First-principles data

At the DFT (PBEsol) level, the band of the O-H stretch of hydrogen-bonded OH bonded to Si (the higher in wavenumber of 2 such; one mode per cell) at the reacting site before the step O-SiHCl2* + H2O → O-SiHCl(OH)* + HCl (earlier: SiHCl3 binds at O-H and loses Cl as HCl) on amorphous SiO₂ slab bearing 4.1 OH per square nanometer of surface (1.5 nm² supercell) (remark: not checked against measurements; one small patch, and a learned potential made the glass) shows an absolute IR intensity A per cell (E-field perpendicular to the surface) of 19 km/mol.

According to DFT (PBEsol), the band of the antisymmetric Si-Cl stretch of Cl bonded to Si (2 modes per cell) at the reacting site after the step SiHCl3(g) → SiCl3* + H* (at two bonded surface atoms (bare Si and bare Si)) on otherwise H-passivated (110) surface of Si (1.3 nm² supercell) (remark: not checked against measurements; the product may have lower forms) has an absolute IR intensity A per cell (E-field perpendicular to the surface) of 0.3 km/mol.